## 2H-MoTe2 (P63/mmc), Fe on Mo's site
r2SCAN+rVV10 results
minimum Fe–Te interatomic distance in charge state +1: 2.59 Å
Fe off-site displacement, q = +1: 0.14 Å
minimum Fe–Te interatomic distance in charge state 0: 2.60 Å
Fe off-site displacement, q = 0: 0.14 Å